S-covered Cu(110) at a coverage of 1.4 S atoms/nm², starting from the clean surface, 0.72 nm² cell by r²SCAN+rVV10 (remark: from a provisional projection) => mean ICOHP per S-Cu bond, added S with 5 Cu neighbors -1.51 eV, ICOBI_avg (S–Cu) for added S with 5 S–Cu bonds 0.22